First-principles data

## substitutional Al on an Hf site near the amorphous HfO2/amorphous SiO2 interface, a-HfO2 side, 0.2 Å from interface 2, site with 7 O nearest neighbors
r²SCAN results
remark: one site in one model; shallow levels aren't counted
thermodynamically stable charge state for all Fermi levels in the gap of amorphous HfO2: -1 e

## Bi_3 on W(110)-(2×1)-O (0.5 ML, threefold hollow sites), putative global minimum, unreacted with the surface
GGA-PBEsol results
remark: the same calculation in r2SCAN+rVV10 missed its lab check
energy released per atom when isolated adatoms aggregate into the cluster (positive if exothermic): -0.03 eV
energy cost of splitting off one atom as an isolated adatom: -0.02 eV
E_bind per atom, free-atom reference (positive = stable): 3.32 eV

## sodium adatom on aluminum (100)
transition-state theory on PBEsol with r²SCAN+rVV10's prefactor results
remark: the same calculation in r2SCAN+rVV10 missed its lab check on barriers
site-to-site jump frequency per path along the easiest direction at 25 °C: 1.2e+10 s⁻¹
site-to-site jump frequency per path along the easiest direction at 100 °C: 3.6e+10 s⁻¹

## N-site-doped GaN (P63mc, [Bi]/([Bi]+[N]) = 6.25%, N_Bi = 2.7×10²¹ cm⁻³), periodically repeated neutral dopants, lattice constants fixed at the undoped r2SCAN values, no SOC
HSE06 on r²SCAN geometries results
remark: not checked against measurements
theoretical mean energy of the lowest Bi p level in the gap (above the valence band edge): 1.04 eV
theoretical bottom of the lowest Bi p level in the gap (above the valence band edge): 0.59 eV
theoretical top of the lowest Bi p level in the gap (above the valence band edge): 1.40 eV
filling of the lowest Bi p level in the gap: 100 %
share on Bi of the lowest Bi p level in the gap: 36 %